First-principles data

amorphous Ga-Zn mixed oxide with a molar Ga-to-Zn ratio of 1:1, O atom (neighbours Ga at 1.84 Å (which has 4 O), Ga at 1.85 Å (4 O), Ga at 2.01 Å (5 O)), quenched structure 2, no defects, broadening of 1 eV, energy axis shifted so the ZnO peak matches experiment
functional: LAK with a full core hole on r2SCAN geometries
remark: not checked against measurements; a learned potential made the glass
X-ray absorption cross section at the single peak of the oxygen K edge: 1.38 Mb

amorphous InGaZnO4 of low density (5.24 g/cm³), O atom (neighbours Ga at 1.75 Å (which has 3 O), Zn at 1.98 Å (5 O), Zn at 2.01 Å (4 O); 3.06 Å from the defect) at an O vacancy (charge +2; the missing O was bonded to 2 Ga and 1 Zn; nearest metals Ga at 2.3 Å, Ga at 2.8 Å, Zn at 3.4 Å and In at 4.0 Å), 1 eV broadening, energy scale calibrated to ZnO's measured peak
functional: LAK with a full core hole on r2SCAN geometries
remark: not checked against measurements; a learned potential made the glass
O K-edge XANES peak height (absolute cross section, peak 1 of 3): 0.50 Mb
X-ray absorption cross-section σ at the 2nd of 3 O K-edge peaks: 0.82 Mb
O K-edge absorption cross section at the 3rd of 3 peaks: 0.77 Mb

amorphous In-Ga oxide (In:Ga = 1:5), O atom (neighbours Ga at 1.81 Å (which has 4 O), Ga at 2.03 Å (6 O), Ga at 2.05 Å (5 O), Ga at 2.19 Å (5 O); 2.34 Å from the defect) at an O vacancy (charge +2; the missing O was bonded to 3 Ga; nearest metals Ga at 2.1 Å, Ga at 2.5 Å, Ga at 2.8 Å, Ga at 3.1 Å and Ga at 3.2 Å), 1 eV broadening, energy scale calibrated to ZnO's measured peak
functional: LAK with a full core hole on r2SCAN geometries
remark: not checked against measurements; a learned potential made the glass
O K-edge XANES peak height (absolute cross section, peak 1 of 2): 1.05 Mb
X-ray absorption cross-section σ at the 2nd of 2 O K-edge peaks: 0.88 Mb

non-crystalline In–Ga–Zn oxide with [In]:[Ga]:[Zn] = 1:4:1, O atom (of a hydroxyl; neighbours Ga at 1.84 Å (which has 5 O), Zn at 1.93 Å (4 O); H at 0.993 Å; 0.99 Å from the defect) at interstitial H (charge +1; as a hydroxyl; nearest metals Zn at 2.5 Å, Ga at 2.5 Å, Ga at 2.6 Å, Zn at 2.6 Å and Ga at 2.7 Å), convolved with a 1 eV broadening function, energies calibrated on the observed peak of ZnO
functional: r2SCAN with a full core hole
remark: not checked against measurements; a learned potential made the glass
X-ray absorption cross section at the single peak of the oxygen K edge: 1.54 Mb

amorphous In-Ga mixed oxide with a molar In-to-Ga ratio of 3:1, O atom (neighbours In at 2.13 Å (which has 6 O), In at 2.21 Å (6 O), In at 2.31 Å (6 O), In at 2.64 Å (7 O)), quenched structure 8, no defects, broadening of 1 eV, energy axis shifted so the ZnO peak matches experiment
functional: r2SCAN with half a core hole
remark: not checked against measurements; a learned potential made the glass
O K-edge XANES peak height (absolute cross section, peak 1 of 2): 1.22 Mb
X-ray absorption cross-section σ at the 2nd of 2 O K-edge peaks: 0.96 Mb

amorphous Ga-Zn mixed oxide with a molar Ga-to-Zn ratio of 5:1, O atom (neighbours Ga at 1.84 Å (which has 4 O), Ga at 1.85 Å (4 O), Zn at 2.10 Å (4 O)), quenched structure 2, no defects, broadening of 1 eV, energy axis shifted so the ZnO peak matches experiment
functional: r2SCAN with a full core hole
remark: not checked against measurements; a learned potential made the glass
O K-edge XANES peak height (absolute cross section, peak 1 of 3): 1.28 Mb
X-ray absorption cross-section σ at the 2nd of 3 O K-edge peaks: 0.90 Mb
O K-edge absorption cross section at the 3rd of 3 peaks: 0.40 Mb